Calculated properties

β-LiPb (Pm-3m)
functional: DFT-r2SCAN
energy of formation: -0.32 eV/atom
measured: formation enthalpy = -61.2 kJ/mol (β-brass type, 298 K)

Hf5In2H4 (I4/mmm)
functional: DFT-r2SCAN
energy of formation: -0.32 eV/atom

WTeO5 (P21)
functional: r2SCAN+rVV10
energy of formation: -1.71 eV/atom

Ni7Ga4Si3 (R3)
functional: DFT-r2SCAN
energy of formation: -0.36 eV/atom

ZrI2 (P63/mmc)
functional: rev-vdW-DF2
energy of formation: -0.91 eV/atom
measured: ZrI2 (phase not stated): formation enthalpy = -62 kcal/mol (298 K)

In2BiO2F5 (Pnma)
functional: r2SCAN+rVV10
energy of formation: -2.43 eV/atom

CaCdS2O8 (I-4m2)
functional: DFT-r2SCAN
energy of formation: -1.93 eV/atom

TaSe3 (P21/m)
functional: optB86b-vdW
energy of formation: -0.68 eV/atom